Calculated properties

Calculations on Pd3Nb2Se8 in Pbam with PBEsol yield a calculated band gap E_g of 0.44 eV. With SevenNet-0 (machine-learned potential), we obtain for Co4GeSi3 in R3 (+1.5% equibiaxial strain in (0001)) an atomic volume of 11.4 A^3/atom.